DFT results

## acetylacetone (enol) adsorbed on Si(111), with one F on each top Si atom, non-dissociative adsorption, θ = 0.87 nm⁻²
r2SCAN+rVV10 results
remark: an idealized termination
shortest nonbonded distance from adsorbate H to surface F: 2.27 Å